Computed values

According to binary-encounter-Bethe (BEB) theory on G0W0 levels//ωB97X-D3(BJ), gaseous SiCl4 (name: silicon tetrachloride) (remark: this method missed its lab check) has a maximum of the total ionization cross section σ_ion(E) for electron collisions of 15.6 Å².